* CdPb4Te5 [I4/mmm]: MACE-MPA-0 (machine-learned potential) GH 19.14 GPa, polycrystalline Young's modulus (Hill) 49.15 GPa, elastic constant C11 60.74 GPa, elastic constant C12 34.26 GPa, elastic constant C13 16.74 GPa, elastic constant C33 84.99 GPa
* W2MoGeC4 [P3m1], +1% biaxial strain in the (11-20) plane: HSE06 hybrid DFT theoretical E_gap 0.0 eV
* Sc4In3N7 [R3m]: r2SCAN meta-GGA (remark: doubtful: two programs disagree under PBEsol) phonon thermal conductivity along the c-axis at 300 K 7.237 W/mK
* Al5AsSb4 [Imm2]: HSE06 hybrid DFT theoretical E_gap 1.6 eV
* Lu2NS [P63/mmc]: HSE06 hybrid DFT (remark: doubtful: it includes the strain energy of another functional's geometry) ΔHf -1.9 eV atom⁻¹
* LaBiO4 [C2/c]: DD-r²SCANH theoretical E_gap 3.0 eV
* ScTi2Ga4 [I4/mmm]: DFT (PBEsol) (remark: doubtful: the average over energy may be far from the value at the Fermi level itself, and can even change the other way) N(E) within ~0.2 eV of EF 0.770 states/eV per atom
* ordered NaLi2P0.5Sb0.5 [Pmm2]: PBEsol+D4 (remark: doubtful: it relaxed to a cell whose proportions differ from the given one's by over 8%) transverse elastic wave velocity in the polycrystal 2.238 km/s, Debye temperature from elastic constants 273.9 K
* Li2CsSb [Fm-3m]: HSE12 (remark: doubtful: the cell is unstable against strain in DFT) elastic constant C11 61.55 GPa, elastic constant C12 4.20 GPa, elastic constant C44 -16.42 GPa
* BiTeF [P63mc], under biaxial strain of -2% in the (0001) plane: HSE06 hybrid DFT (remark: without LO-TO splitting) maximum zone-center phonon frequency (no LO-TO splitting) 230 cm^-1
* AlB2N3 [P3m1], +0.5% [11-20] uniaxial strain: PET-OMAD-S (machine-learned potential) V/N 7 Å3/atom
* ordered Mg0.75Cd0.25Se [R-3m]: DFT (PBEsol) theoretical E_gap 1.0 eV
* kesterite-type SnCu2MgSe4, +1.5% [110]/[001] shear strain: B3LYP theoretical lowest direct bandgap 1.238 eV
* 2H-barium nickelate [P63/mmc], under biaxial strain of -1.5% in the (10-10) plane: HSE06 hybrid DFT theoretical lowest direct bandgap 3.161 eV
* La2H2ClI3 [P3m1], on the lattice of Y2H2ClI3: SCAN theoretical lowest direct bandgap 3.248 eV
* In5Sr [P6/mmm]: r2SCAN meta-GGA basal-plane ρe-ph at 300 K 30.48 uOhm cm, phonon-limited electrical resistivity ρc at 300 K 85.11 uOhm cm, electron-phonon mass enhancement parameter λ 1.157, conduction-electron mean free path at 300 K 3.933 nm
* Ga3AlIn2P6 [P1]: r²SCAN+D3(BJ)-ATM (remark: doubtful) CBM effective mass 0.14 m₀
* GaCd2CuSe4 [I-4], (110) plane strained biaxially by -3.6%, remaining dimensions unchanged: r2SCAN meta-GGA minimum optical phonon frequency ω_min at the Γ point (imaginary modes negative) 35.75 cm^-1
* Au2Pd3Mg [P-3m1]: EAM (force field) minimum optical phonon frequency ω_min at the Γ point (imaginary modes negative) 52.13 cm^-1
* CuBiO4 [Cmmm], under biaxial strain of -1% in the (001) plane: HISS (remark: doubtful: it relaxed to a cell whose proportions differ from the given one's by over 8%) N(E) within ~0.2 eV of EF 0.143 states/eV per atom, strain energy per atom 2.149 meV per atom, half-trace of the in-plane stress tensor (compression negative) -3.281 GPa
* NbW5Ta2 [I4/mmm]: r2SCAN meta-GGA density 17.25 g/cc, mean nearest-neighbor separation 2.780 Å, a-axis lattice constant 6.419 Å, lattice parameter c 6.422 Å, mean Ta-site bond distance (CN = 8) 2.780 Å
* Au2V [I4/mmm]: PET-OMat-S (machine-learned potential) (remark: not the ground state) ΔHf 0.0 eV atom⁻¹
* CuLaSb [P63/mmc]: HSEsol+SOC N(E) within ~0.2 eV of EF 0.707 states/eV per atom
* La5Si2O12 [C2/m]: r2SCAN meta-GGA ΔHf -3.3 eV atom⁻¹